Computed values

UppASD on a fit to orders in HSE06 gives super-tetragonal BiFeO3 an antiferromagnetic ordering temperature T_N taken for the spin dynamics of 386 K, a f_max of the magnon dispersion at 300 K of 10.2 THz and a line width Δν of the topmost magnon mode at 300 K of 1.7 THz.